## gaseous CS⁺, doublet, cation of: carbon monosulfide
ωB97X-D3(BJ) results
R_C–S: 1.478 Å